Computed values

AlAs₂In₅P₄ [P3m1, #156], Sn-on-As substitution (next to 4 In), 1-in-8 replacement
functional: r²SCAN
lattice parameter a: 4.164 angstrom
unit-cell parameter c: 20.70 angstrom
average distance from the dopant site to its 4 nearest neighbors: 2.728 angstrom
relative variation of the volume per atom: 0.871 %